DFT results

B2GP-PLYP-D3(BJ)//ωB97X-D3(BJ) gives the gas-phase dissociative ionization e⁻ + AgF2 → AgF + F⁺ + 2 e⁻ (remark: not checked against measurements) a thermodynamic threshold (T = 0 K) of 19.22 eV.

CCSD(T)//ωB97X-D3(BJ) predicts that dissociative electron capture by gaseous CClBr2 to give CBr2⁻ and atomic chlorine (remark: not checked against measurements) has a thermodynamic threshold (T = 0 K) of 0.93 eV.

B2GP-PLYP-D3(BJ)//ωB97X-D3(BJ) predicts that dissociative electron capture by gaseous NbCl4 to give NbCl3⁻ and atomic chlorine (remark: not checked against measurements) has a thermodynamic threshold (T = 0 K) of 2.13 eV.

B2GP-PLYP-D3(BJ)//ωB97X-D3(BJ) gives the gas-phase dissociative electron attachment e⁻ + Hf(SiH3)(OMe)3 → Hf(OMe)3 + SiH3⁻ (remark: not checked against measurements) a thermodynamic threshold (T = 0 K) of 1.71 eV.

PBE0-D3(BJ)//ωB97X-D3(BJ) predicts that the gas-phase dissociative ionization e⁻ + Ru(chd)(CO)3 → Ru(CO)3⁺ + chd + 2 e⁻ (chd: 1,3-cyclohexadiene) (remark: not checked against measurements) has a thermodynamic threshold (T = 0 K) of 10.24 eV.

r2SCAN-D4//ωB97X-D3(BJ) predicts that the gas-phase dissociative ionization e⁻ + YOBr → YBr + O⁺ + 2 e⁻ (remark: not checked against measurements) has a thermodynamic threshold (T = 0 K) of 20.92 eV.

B2GP-PLYP-D3(BJ)//ωB97X-D3(BJ) predicts that the gas-phase dissociative ionization e⁻ + TiCp2Cl → TiCpCl⁺ + Cp + 2 e⁻ (remark: not checked against measurements) has a thermodynamic threshold (T = 0 K) of 10.54 eV.

B2GP-PLYP-D3(BJ)//ωB97X-D3(BJ) predicts that the gas-phase ion-pair formation e⁻ + Si(OMe)3(OEt) → Si(OMe)3⁺ + OEt⁻ + e⁻ (remark: not checked against measurements) has a thermodynamic threshold (T = 0 K) of 9.68 eV.

PBE0-D3(BJ)//ωB97X-D3(BJ) predicts that the gas-phase dissociative electron attachment e⁻ + TiCl(OMe) → TiCl + OCH3⁻ (remark: not checked against measurements) has a thermodynamic threshold (T = 0 K) of 3.25 eV.

PBE0-D3(BJ)//ωB97X-D3(BJ) predicts that the gas-phase ion-pair formation e⁻ + Al(OMe)3 → Al(OMe)2⁺ + OCH3⁻ + e⁻ (remark: not checked against measurements) has a thermodynamic threshold (T = 0 K) of 10.17 eV.

PBE0-D3(BJ)//ωB97X-D3(BJ) gives the gas-phase DEA channel Pd(OH)2 + e⁻ → Pd(OH)⁻ + OH (remark: not checked against measurements) a thermodynamic threshold (T = 0 K) of 1.29 eV.

PBE0-D3(BJ)//ωB97X-D3(BJ) gives the gas-phase dissociative ionization e⁻ + B(OEt) → B + OEt⁺ (rearranged) + 2 e⁻ (remark: not checked against measurements) a thermodynamic threshold (T = 0 K) of 12.49 eV.

CCSD(T)//ωB97X-D3(BJ) gives the gas-phase dissociative electron attachment e⁻ + BCl(PH3) → BCl⁻ + PH3 (remark: not checked against measurements; a ground state's spin is unsure; the neutral has a lower form) a thermodynamic threshold (T = 0 K) of 0.13 eV.

ωB97M-V//ωB97X-D3(BJ) predicts that the gas-phase dissociative ionization e⁻ + GeFI → GeI + F⁺ + 2 e⁻ (remark: not checked against measurements) has a thermodynamic threshold (T = 0 K) of 22.70 eV.

CCSD(T)//ωB97X-D3(BJ) gives dissociative electron capture by gaseous TeH(CF3) to give Te(CF3)⁻ and atomic hydrogen (remark: not checked against measurements) a thermodynamic threshold (T = 0 K) of 0.10 eV.

PBE0-D3(BJ)//ωB97X-D3(BJ) predicts that the reaction SbHBr2(g) + e⁻ → SbHBr(g) + Br⁻(g) (remark: not checked against measurements) has a thermodynamic threshold (T = 0 K) of -0.51 eV.

ωB97M-V//ωB97X-D3(BJ) gives the reaction WSCl2(g) + e⁻ → WCl2⁺(g) + S⁻(g) + e⁻ (remark: not checked against measurements; a ground state's spin is unsure) a thermodynamic threshold (T = 0 K) of 11.36 eV.

PBE0-D3(BJ)//ωB97X-D3(BJ) gives the gas-phase dipolar dissociation e⁻ + Au(CO) → CO⁺ + Au⁻ + e⁻ (remark: not checked against measurements) a thermodynamic threshold (T = 0 K) of 12.68 eV.

B2GP-PLYP-D3(BJ)//ωB97X-D3(BJ) predicts that the gas-phase ion-pair formation e⁻ + MoO2Cl2(NHMe2) → MoOCl2(NHMe2)⁺ + O⁻ + e⁻ (remark: not checked against measurements) has a thermodynamic threshold (T = 0 K) of 11.63 eV.

ωB97M-V//ωB97X-D3(BJ) gives the gas-phase dissociative electron attachment e⁻ + MoCp2Me → MoCp2⁻ + CH3 (remark: not checked against measurements) a thermodynamic threshold (T = 0 K) of 1.34 eV.

CCSD(T)//ωB97X-D3(BJ) predicts that dissociative electron ionisation of an isolated CClI3 molecule into CI3⁺, atomic chlorine and 2 outgoing electrons has a thermodynamic threshold (T = 0 K) of 10.21 eV.

ωB97M-V//ωB97X-D3(BJ) predicts that the gas-phase ion-pair formation e⁻ + La(SiH3)3 → La(SiH3)2⁺ (rearranged) + SiH3⁻ + e⁻ (remark: not checked against measurements) has a thermodynamic threshold (T = 0 K) of 6.07 eV.

r2SCAN-D4//ωB97X-D3(BJ) gives dissociative electron ionisation of an isolated RuO4 molecule into RuO3⁺, atomic oxygen and 2 outgoing electrons (remark: not checked against measurements; the double hybrid and the other functionals disagree) a thermodynamic threshold (T = 0 K) of 15.13 eV.

PBE0-D3(BJ)//ωB97X-D3(BJ) predicts that dissociative electron capture by gaseous TaFCl to give TaF⁻ and atomic chlorine (remark: not checked against measurements; a ground state's spin is unsure) has a thermodynamic threshold (T = 0 K) of 4.47 eV.